DFT results

Crystal  Symmetry  Case  Method  Remark  Result
cassiterite (SnO2)  -  Co_Sn, charge +1, spin 1, about C2v symmetry, nucleus: Co with 6 O at 1.81 to 1.99 Å, part of the defect and with the most spin  PBEsol on HSE06 geometries  not checked against measurements; the ground state is unsure; another electronic state than HSE06's; not a gapped ground state in this method  ⁵⁹Co NQCC -56.4 MHz
C  Fd-3m  Co on C's site, charge 0, spin 1/2, about C2v symmetry, nucleus: Co with 4 C at 1.73 to 1.75 Å, part of the defect and with the most spin  PBEsol on HSE06 geometries  not checked against measurements  ⁵⁹Co NQCC -157 MHz
MgO  Fm-3m  Co on Mg's site, charge -1, spin 1, about Oh symmetry, nucleus: Co with 6 O at 2.21 Å, part of the defect and with the most spin  DD-PBE0 on HSE06 geometries  not checked against measurements  ⁵⁹Co NQCC 0.00 MHz
rutile TiO2  P42/mnm  Co on Ti's site, charge -2, spin 3/2, about D2h symmetry, nucleus: Co with 6 O at 2.05 to 2.08 Å, part of the defect and with the most spin  DFT-HSE06  not checked against measurements  ⁵⁹Co NQCC -102 MHz; asymmetry of the EFG tensor 0.17